Computed values

With harmonic transition-state theory on r2SCAN+rVV10//rev-vdW-DF2, we obtain for the surface reaction HCOOH_ads → HCOO_ads + H_ads on Ir(111) with 2.9 × 10¹⁴ cm⁻² of preadsorbed CH2CHCH2 (1.03 nm² cell) (remark: the same calculation in rev-vdW-DF2 missed its lab check on clean surfaces' barriers; any barrier to entering the layer is left out) a log10 of the reactive sticking coefficient at 300 °C, neglecting site blocking by the layer of 0.0.

Calculations on the reaction MoHCp(CO)3* → MoH(CO)3* + (Cp)* on Mo(110) precovered with 1.7 (Cp) per nm² (1.75 nm² cell) with harmonic transition-state theory on RPBE//rev-vdW-DF2 (remark: only an estimate, as no saddle converged; may be too fast, as any rise to the separated fragments isn't counted) yield a log10 of the reactive sticking coefficient at 300 °C, neglecting site blocking by the layer of -13.1.